{"formula": "Ni₂TiSi₃", "sg": "R3m", "case": "at 3 gigapascals", "xc": "WC", "density of states within about 0.2 eV of the Fermi level [states/eV per atom]": 0.264}
{"formula": "Ta3HgN", "sg": "Cmcm", "case": "on the lattice of Ta3ZnN", "xc": "r²SCAN+SOC", "density of states within about 0.2 eV of the Fermi level [states/eV per atom]": 0.363}
{"formula": "La3Al4Ge2", "sg": "C2/m", "xc": "hybrid DFT (HSE06)", "density of states within about 0.2 eV of the Fermi level [states/eV per atom]": 0.297, "shear modulus (Hill average) [GPa]": 59.00, "Young's modulus (Hill average) [GPa]": 139.7, "Poisson's ratio (Hill average)": 0.184, "longitudinal speed of sound in a polycrystal [km/s]": 5.442, "transverse speed of sound in a polycrystal [km/s]": 3.387}
{"formula": "Mo5Cr", "sg": "C2/m", "xc": "MS0", "density of states within about 0.2 eV of the Fermi level [states/eV per atom]": 0.568}
{"formula": "CaAuGa6", "sg": "P4/mmm", "xc": "MS-PBEl", "remark": "doubtful: the k-mesh, or the interpolation on it, may be too coarse", "density of states within about 0.2 eV of the Fermi level [states/eV per atom]": 0.284}
{"formula": "bcc Ru", "xc": "MS-PBEl", "density of states within about 0.2 eV of the Fermi level [states/eV per atom]": 1.802, "mean Fermi velocity [10⁵ m/s]": 3.916, "energy relative to the fcc structure [meV/atom]": 554.8}
{"formula": "C40 VSi₂", "sg": "P6₂22", "case": "+2% uniaxial strain parallel to [0001]", "xc": "DFT (PBEsol)", "density of states within about 0.2 eV of the Fermi level [states/eV per atom]": 0.621, "energy relative to the unstrained cell [meV/atom]": 6.672, "uniaxial stress, positive in tension [GPa]": 8.158}
{"formula": "Li₂Au₂La", "sg": "I4/mmm", "case": "-1.6% equibiaxial strain in (001)", "xc": "WC", "density of states within about 0.2 eV of the Fermi level [states/eV per atom]": 0.487}
{"formula": "InCr₄Mo", "sg": "F4̄3m", "case": "using the MoCr₄Al cell parameters", "xc": "r²SCAN+rVV10", "density of states within about 0.2 eV of the Fermi level [states/eV per atom]": 0.562}
{"formula": "Ni₄IrW", "sg": "F4̄3m", "case": "-1% equibiaxial strain in (001)", "xc": "OFR2", "density of states within about 0.2 eV of the Fermi level [states/eV per atom]": 1.047}
{"formula": "Cu5Zn4In", "sg": "P4/mmm", "case": "-0.8% uniaxial strain along [110]", "xc": "DFT (PBEsol)", "density of states within about 0.2 eV of the Fermi level [states/eV per atom]": 0.227, "energy relative to the unstrained cell [meV/atom]": 0.241, "uniaxial stress, positive in tension [GPa]": -0.996}
{"formula": "Y₃AsS", "sg": "P2₁/m", "xc": "DFT-LDA", "density of states within about 0.2 eV of the Fermi level [states/eV per atom]": 0.712}
{"formula": "ordered Cd₀.₅Zn₀.₅Pd", "sg": "Fm3̄m", "xc": "DFT-LDA", "density of states within about 0.2 eV of the Fermi level [states/eV per atom]": 0.387, "mean Fermi velocity [10⁵ m/s]": 8.182, "elastic constant C11 [GPa]": 162.2, "elastic constant C12 [GPa]": 174.4, "elastic constant C44 [GPa]": 74.05}
{"formula": "Ga₄Zr₃", "sg": "Immm", "xc": "DFT-LDA", "density of states within about 0.2 eV of the Fermi level [states/eV per atom]": 0.462}
{"formula": "IrNiSi", "sg": "P4/nmm", "xc": "TPSS", "density of states within about 0.2 eV of the Fermi level [states/eV per atom]": 0.787}
{"formula": "MgCa₃", "sg": "Cmcm", "case": "+0.75% uniaxial strain parallel to [001]", "xc": "DFT (r2SCAN)", "density of states within about 0.2 eV of the Fermi level [states/eV per atom]": 1.111, "uniaxial stress, positive in tension [GPa]": 0.108}
{"formula": "PbHg2SSe2", "sg": "P3m1", "xc": "PBEsol+D3(BJ)", "density of states within about 0.2 eV of the Fermi level [states/eV per atom]": 0.173}
{"formula": "Cu₆Co", "sg": "R3̄", "xc": "HISS", "density of states within about 0.2 eV of the Fermi level [states/eV per atom]": 0.227, "spin polarisation near the Fermi level [%]": -3.85, "largest spin moment on one atom [μB]": 1.981}
{"formula": "Ni₇Nb", "sg": "P6̄m2", "xc": "DFT-LDA", "density of states within about 0.2 eV of the Fermi level [states/eV per atom]": 1.401}
{"formula": "Cd₃In₄", "sg": "R3̄m", "xc": "DFT (r2SCAN)", "density of states within about 0.2 eV of the Fermi level [states/eV per atom]": 0.424}
{"formula": "MoTa₆", "sg": "I4/mmm", "xc": "DFT (r2SCAN)", "density of states within about 0.2 eV of the Fermi level [states/eV per atom]": 1.138}
{"formula": "CdCu₂Sr₂O₂Se₂", "sg": "I4/mmm", "case": "using the Sr₂Cu₂ZnO₂Se₂ cell parameters", "xc": "DFT (r2SCAN)", "density of states within about 0.2 eV of the Fermi level [states/eV per atom]": 0.017}
{"formula": "NiW₃Ta₂", "sg": "C2", "case": "at 8 gigapascals", "xc": "DFT (PBEsol)", "density of states within about 0.2 eV of the Fermi level [states/eV per atom]": 0.886}
{"formula": "ScSbSeTe₂", "sg": "R3̄m", "xc": "rev-vdW-DF2", "density of states within about 0.2 eV of the Fermi level [states/eV per atom]": 0.168}